With r2SCAN meta-GGA, we obtain for Cu2O2Sr2Te2Zn (I4/mmm) a net magnetization of 0.00 μB per atom.